Computed values

HSE06 on r²SCAN geometries gives a Zn atom (neighbours O at 1.88 and 1.92 Å; nearest metal Zn at 2.70 Å; 1.5 Å from the defect) with the most spin in its sphere at an O vacancy (charge +1; the missing O was bonded to 1 Ga and 2 Zn; nearest metals Zn at 1.5 Å, Zn at 1.8 Å, Ga at 2.9 Å, Zn at 3.0 Å and Zn at 3.5 Å) in a-GaZnO (Ga:Zn = 1:5) (remark: not checked against measurements; a learned potential made the glass; it may ionize in a larger cell; the isotropic part lacks core polarization; this form is never the stable one in HSE06) an isotropic value of the ⁶⁷Zn hyperfine A tensor of 511 MHz, a ⁶⁷Zn hyperfine principal value (smallest in magnitude) of 500 MHz, a ⁶⁷Zn hyperfine tensor eigenvalue of second-largest magnitude of 502 MHz and a largest-magnitude principal value of the ⁶⁷Zn hyperfine tensor of 530 MHz.

r²SCAN gives a Zn atom (neighbours O at 1.90, 1.94, 1.95 and 2.03 Å; nearest metal Zn at 2.92 Å; 4.0 Å from the defect) at an O vacancy holding two H (charge +1; as two H on metals; the missing O was bonded to 1 In and 3 Zn; nearest metals In at 1.9 Å, Zn at 2.1 Å, Zn at 2.2 Å, Zn at 2.4 Å and In at 3.3 Å) in a-InZnO (In:Zn = 1:3) (remark: a learned potential made the glass; the structure isn't a minimum in HSE06; the isotropic part lacks core polarization; this form is never the stable one in HSE06) an isotropic value of the ⁶⁷Zn hyperfine A tensor of -11.8 MHz, a ⁶⁷Zn hyperfine principal value (smallest in magnitude) of -7.7 MHz, a ⁶⁷Zn hyperfine tensor eigenvalue of second-largest magnitude of -12.8 MHz and a largest-magnitude principal value of the ⁶⁷Zn hyperfine tensor of -15.0 MHz.

HSE06 on r²SCAN geometries gives a Zn atom (neighbours O at 1.99, 2.01, 2.03 and 2.10 Å; H at 1.86 Å; nearest metal Ga at 2.81 Å; 1.86 Å from the defect) at interstitial H (charge 0; as H on metal; nearest metals Zn at 1.9 Å, Zn at 1.9 Å, In at 2.8 Å, In at 3.0 Å and Ga at 3.2 Å) in amorphous In-Ga-Zn oxide (In:Ga:Zn = 2:3:1) (remark: a learned potential made the glass; the isotropic part lacks core polarization; this form is never the stable one in HSE06) an isotropic value of the ⁶⁷Zn hyperfine A tensor of -28.8 MHz, a ⁶⁷Zn hyperfine principal value (smallest in magnitude) of -16.0 MHz, a ⁶⁷Zn hyperfine tensor eigenvalue of second-largest magnitude of -28.8 MHz and a largest-magnitude principal value of the ⁶⁷Zn hyperfine tensor of -41.6 MHz.

LAK on r²SCAN geometries gives a Zn atom (neighbours O at 1.86, 1.87 and 1.99 Å; nearest metal In at 2.70 Å; 2.47 Å from the defect) at an O vacancy holding one H (charge 0; as H on metal; the missing O was bonded to 1 In, 1 Ga and 2 Zn; nearest metals Ga at 1.8 Å, Zn at 2.3 Å, In at 2.5 Å, Zn at 2.5 Å and Ga at 3.4 Å) in amorphous In-Ga-Zn oxide (In:Ga:Zn = 1:1:2) (remark: not checked against measurements; a learned potential made the glass; the isotropic part lacks core polarization; this form is never the stable one in HSE06) an isotropic value of the ⁶⁷Zn hyperfine A tensor of 1.8 MHz, a ⁶⁷Zn hyperfine principal value (smallest in magnitude) of 0.7 MHz, a ⁶⁷Zn hyperfine tensor eigenvalue of second-largest magnitude of -9.6 MHz and a largest-magnitude principal value of the ⁶⁷Zn hyperfine tensor of 14.2 MHz.

HSE06 on r²SCAN geometries predicts that a Zn atom (neighbours O at 1.92, 1.95, 2.00 and 2.12 Å; nearest metal Zn at 2.77 Å; 5.04 Å from the defect) at an O vacancy (charge +1; the missing O was bonded to 1 Ga and 3 Zn; nearest metals Ga at 2.0 Å, Zn at 2.1 Å, Zn at 2.3 Å, Zn at 2.4 Å and Zn at 3.5 Å) in a-GaZnO (Ga:Zn = 1:2) (remark: not checked against measurements; a learned potential made the glass; the isotropic part lacks core polarization; this form is never the stable one in HSE06) has an isotropic value of the ⁶⁷Zn hyperfine A tensor of 14.9 MHz, a ⁶⁷Zn hyperfine principal value (smallest in magnitude) of 14.2 MHz, a ⁶⁷Zn hyperfine tensor eigenvalue of second-largest magnitude of 14.5 MHz and a largest-magnitude principal value of the ⁶⁷Zn hyperfine tensor of 16.1 MHz.

LAK on r²SCAN geometries predicts that a Zn atom (neighbours O at 1.96, 2.01, 2.04 and 2.21 Å; H at 1.66 Å; nearest metal Ga at 2.91 Å; 1.66 Å from the defect) at interstitial H (charge 0; as H on metal; nearest metals Zn at 1.7 Å, Ga at 2.4 Å, In at 2.7 Å, Zn at 2.8 Å and Ga at 2.9 Å) in am-InGaZnO4 (remark: a learned potential made the glass; the structure isn't a minimum in HSE06; the isotropic part lacks core polarization; this form is never the stable one in HSE06) has an isotropic value of the ⁶⁷Zn hyperfine A tensor of 6.0 MHz, a ⁶⁷Zn hyperfine principal value (smallest in magnitude) of 8.6 MHz, a ⁶⁷Zn hyperfine tensor eigenvalue of second-largest magnitude of -16.3 MHz and a largest-magnitude principal value of the ⁶⁷Zn hyperfine tensor of 25.8 MHz.

LAK on r²SCAN geometries predicts that a Zn atom (neighbours O at 1.89, 1.91, 2.12 and 2.15 Å; H at 1.71 Å; nearest metal Ga at 2.85 Å; 1.71 Å from the defect) at interstitial H (charge 0; as H on metal; nearest metals Zn at 1.7 Å, Zn at 1.7 Å, Ga at 2.5 Å, Zn at 2.9 Å and In at 3.4 Å) in amorphous InGaZnO_x (In/Ga/Zn molar ratio 1/3/6) (remark: a learned potential made the glass; the structure isn't a minimum in HSE06; the isotropic part lacks core polarization; this form is never the stable one in HSE06) has an isotropic value of the ⁶⁷Zn hyperfine A tensor of -54.9 MHz, a ⁶⁷Zn hyperfine principal value (smallest in magnitude) of -34.4 MHz, a ⁶⁷Zn hyperfine tensor eigenvalue of second-largest magnitude of -57.4 MHz and a largest-magnitude principal value of the ⁶⁷Zn hyperfine tensor of -72.8 MHz.

HSE06 on r²SCAN geometries gives a Zn atom (neighbours O at 1.95, 1.96, 1.97 and 2.08 Å; nearest metal Ga at 3.09 Å; 4.89 Å from the defect) at an O vacancy (charge +1; the missing O was bonded to 1 Ga and 3 Zn; nearest metals Ga at 1.8 Å, Zn at 2.1 Å, Zn at 2.7 Å, Ga at 2.8 Å and Zn at 3.1 Å) in amorphous Ga-Zn oxide (Ga:Zn = 1:1) (remark: not checked against measurements; a learned potential made the glass; the isotropic part lacks core polarization; this form is never the stable one in HSE06) an isotropic value of the ⁶⁷Zn hyperfine A tensor of 11.0 MHz, a ⁶⁷Zn hyperfine principal value (smallest in magnitude) of 10.2 MHz, a ⁶⁷Zn hyperfine tensor eigenvalue of second-largest magnitude of 10.4 MHz and a largest-magnitude principal value of the ⁶⁷Zn hyperfine tensor of 12.4 MHz.

r²SCAN gives a Zn atom (neighbours O at 1.93, 1.94, 2.05 and 2.38 Å; nearest metal In at 3.01 Å; 1.83 Å from the defect) at an O vacancy (charge +1; the missing O was bonded to 1 In and 3 Zn; nearest metals Zn at 1.8 Å, In at 2.0 Å, Zn at 2.5 Å, Zn at 2.8 Å and Zn at 3.7 Å) in amorphous In-Ga-Zn oxide (In:Ga:Zn = 5:1:6) (remark: not checked against measurements; a learned potential made the glass; it may ionize in a larger cell; the isotropic part lacks core polarization; this form is never the stable one in HSE06) an isotropic value of the ⁶⁷Zn hyperfine A tensor of 89.0 MHz, a ⁶⁷Zn hyperfine principal value (smallest in magnitude) of 82.0 MHz, a ⁶⁷Zn hyperfine tensor eigenvalue of second-largest magnitude of 84.0 MHz and a largest-magnitude principal value of the ⁶⁷Zn hyperfine tensor of 101 MHz.

HSE06 on r²SCAN geometries predicts that a Zn atom (neighbours O at 1.92, 1.92 and 2.04 Å; nearest metal Zn at 2.69 Å; 1.98 Å from the defect) at an O vacancy (charge +1; the missing O was bonded to 1 In and 3 Zn; nearest metals Zn at 2.0 Å, In at 2.0 Å, Zn at 2.3 Å, Zn at 2.4 Å and Zn at 3.6 Å) in a-InZnO (In:Zn = 1:5) (remark: not checked against measurements; a learned potential made the glass; the isotropic part lacks core polarization; this form is never the stable one in HSE06) has an isotropic value of the ⁶⁷Zn hyperfine A tensor of 87.0 MHz, a ⁶⁷Zn hyperfine principal value (smallest in magnitude) of 78.0 MHz, a ⁶⁷Zn hyperfine tensor eigenvalue of second-largest magnitude of 82.0 MHz and a largest-magnitude principal value of the ⁶⁷Zn hyperfine tensor of 101 MHz.

LAK on r²SCAN geometries gives a Zn atom (neighbours O at 1.93, 1.95, 2.01 and 2.17 Å; nearest metal In at 2.97 Å; 2.18 Å from the defect) at an O vacancy (charge +1; the missing O was bonded to 3 In and 1 Zn; nearest metals In at 2.1 Å, Zn at 2.2 Å, In at 2.3 Å, In at 2.5 Å and Ga at 3.3 Å) in amorphous InGaZnO_x (In/Ga/Zn molar ratio 2/1/1) (remark: not checked against measurements; a learned potential made the glass; it may ionize in a larger cell; the isotropic part lacks core polarization; this form is never the stable one in HSE06) an isotropic value of the ⁶⁷Zn hyperfine A tensor of 32.1 MHz, a ⁶⁷Zn hyperfine principal value (smallest in magnitude) of 30.3 MHz, a ⁶⁷Zn hyperfine tensor eigenvalue of second-largest magnitude of 30.6 MHz and a largest-magnitude principal value of the ⁶⁷Zn hyperfine tensor of 35.2 MHz.

r²SCAN predicts that a Zn atom (neighbours O at 1.84, 1.87 and 2.16 Å; nearest metal Zn at 2.81 Å; 2.08 Å from the defect) at an O vacancy (charge +1; the missing O was bonded to 1 In and 3 Zn; nearest metals Zn at 1.5 Å, Zn at 2.1 Å, In at 2.5 Å, Zn at 3.5 Å and Ga at 3.6 Å) in amorphous InGaZnO_x (In/Ga/Zn molar ratio 2/1/2) (remark: not checked against measurements; a learned potential made the glass; it may ionize in a larger cell; the isotropic part lacks core polarization; this form is never the stable one in HSE06) has an isotropic value of the ⁶⁷Zn hyperfine A tensor of 66.6 MHz, a ⁶⁷Zn hyperfine principal value (smallest in magnitude) of 57.8 MHz, a ⁶⁷Zn hyperfine tensor eigenvalue of second-largest magnitude of 63.5 MHz and a largest-magnitude principal value of the ⁶⁷Zn hyperfine tensor of 78.5 MHz.

r²SCAN predicts that a Zn atom (neighbours O at 1.89, 1.99 and 2.01 Å; nearest metal Ga at 2.91 Å; 1.77 Å from the defect) at an O vacancy (charge +1; the missing O was bonded to 2 Ga and 1 Zn; nearest metals Zn at 1.8 Å, Ga at 1.9 Å, Ga at 2.3 Å, Ga at 2.9 Å and Ga at 3.6 Å) in amorphous InGaZnO_x (In/Ga/Zn molar ratio 1/2/1) (remark: not checked against measurements; a learned potential made the glass; the isotropic part lacks core polarization; this form is never the stable one in HSE06) has an isotropic value of the ⁶⁷Zn hyperfine A tensor of 115 MHz, a ⁶⁷Zn hyperfine principal value (smallest in magnitude) of 104 MHz, a ⁶⁷Zn hyperfine tensor eigenvalue of second-largest magnitude of 109 MHz and a largest-magnitude principal value of the ⁶⁷Zn hyperfine tensor of 131 MHz.

HSE06 on r²SCAN geometries gives a Zn atom (neighbours O at 1.92, 1.92 and 2.00 Å; nearest metal Ga at 2.88 Å; 2.09 Å from the defect) at an O vacancy (charge +1; the missing O was bonded to 1 In and 2 Zn; nearest metals In at 2.0 Å, Zn at 2.1 Å, Zn at 2.2 Å, In at 3.3 Å and Ga at 3.5 Å) in amorphous In-Ga-Zn oxide (In:Ga:Zn = 3:1:2) (remark: not checked against measurements; a learned potential made the glass; the isotropic part lacks core polarization; this form is never the stable one in HSE06) an isotropic value of the ⁶⁷Zn hyperfine A tensor of 64.2 MHz, a ⁶⁷Zn hyperfine principal value (smallest in magnitude) of 58.7 MHz, a ⁶⁷Zn hyperfine tensor eigenvalue of second-largest magnitude of 59.8 MHz and a largest-magnitude principal value of the ⁶⁷Zn hyperfine tensor of 74.1 MHz.

LAK on r²SCAN geometries gives a Zn atom (neighbours O at 1.89, 1.93 and 1.97 Å; nearest metal Zn at 2.77 Å; 2.26 Å from the defect) at an O vacancy (charge +1; the missing O was bonded to 2 In and 2 Zn; nearest metals In at 2.0 Å, Zn at 2.3 Å, Zn at 2.5 Å, In at 2.7 Å and Zn at 3.2 Å) in amorphous In-Zn oxide (In:Zn = 1:2) (remark: not checked against measurements; a learned potential made the glass; it may ionize in a larger cell; the isotropic part lacks core polarization; this form is never the stable one in HSE06) an isotropic value of the ⁶⁷Zn hyperfine A tensor of 86.0 MHz, a ⁶⁷Zn hyperfine principal value (smallest in magnitude) of 77.0 MHz, a ⁶⁷Zn hyperfine tensor eigenvalue of second-largest magnitude of 80.0 MHz and a largest-magnitude principal value of the ⁶⁷Zn hyperfine tensor of 101 MHz.

HSE06 on r²SCAN geometries gives a Zn atom (neighbours O at 1.89, 1.94 and 1.98 Å; nearest metal Ga at 2.80 Å; 1.93 Å from the defect) at an O vacancy (charge +1; the missing O was bonded to 2 Ga and 1 Zn; nearest metals Zn at 1.9 Å, Ga at 2.1 Å, Ga at 2.3 Å, Ga at 3.5 Å and Zn at 3.8 Å) in amorphous Ga-Zn oxide (Ga:Zn = 2:1) (remark: not checked against measurements; a learned potential made the glass; the isotropic part lacks core polarization; this form is never the stable one in HSE06) an isotropic value of the ⁶⁷Zn hyperfine A tensor of 126 MHz, a ⁶⁷Zn hyperfine principal value (smallest in magnitude) of 114 MHz, a ⁶⁷Zn hyperfine tensor eigenvalue of second-largest magnitude of 119 MHz and a largest-magnitude principal value of the ⁶⁷Zn hyperfine tensor of 144 MHz.

HSE06 on r²SCAN geometries gives a Zn atom (neighbours O at 1.99, 2.00, 2.01 and 2.04 Å; H at 1.70 Å; nearest metal Zn at 3.02 Å; 1.7 Å from the defect) at interstitial H (charge 0; as H on metal; nearest metals Zn at 1.7 Å, Zn at 1.7 Å, Zn at 3.3 Å, Ga at 3.4 Å and In at 3.5 Å) in amorphous InGaZnO_x (In/Ga/Zn molar ratio 1/1/4) (remark: a learned potential made the glass; the structure isn't a minimum in HSE06; the isotropic part lacks core polarization; this form is never the stable one in HSE06) an isotropic value of the ⁶⁷Zn hyperfine A tensor of -73.6 MHz, a ⁶⁷Zn hyperfine principal value (smallest in magnitude) of -56.3 MHz, a ⁶⁷Zn hyperfine tensor eigenvalue of second-largest magnitude of -70.3 MHz and a largest-magnitude principal value of the ⁶⁷Zn hyperfine tensor of -94.1 MHz.

r²SCAN gives a Zn atom (neighbours O at 1.91, 2.00 and 2.08 Å; nearest metal Ga at 2.77 Å; 3.38 Å from the defect) at an O vacancy holding one H (charge 0; as H on metal; the missing O was bonded to 3 Ga; nearest metals Ga at 1.8 Å, Ga at 1.9 Å, Ga at 2.8 Å, Ga at 2.9 Å and Zn at 3.4 Å) in a-GaZnO (Ga:Zn = 5:1) (remark: not checked against measurements; a learned potential made the glass; the structure isn't a minimum in HSE06; the isotropic part lacks core polarization; this form is never the stable one in HSE06) an isotropic value of the ⁶⁷Zn hyperfine A tensor of 275 MHz, a ⁶⁷Zn hyperfine principal value (smallest in magnitude) of 264 MHz, a ⁶⁷Zn hyperfine tensor eigenvalue of second-largest magnitude of 266 MHz and a largest-magnitude principal value of the ⁶⁷Zn hyperfine tensor of 293 MHz.